- SnZnCu$_{2}$SeTe$_{3}$ (Cm, No. 8), (010) slab, 12.7 Å thick film: r2SCAN+D3(BJ)-ATM surface energy 0.67 J m⁻²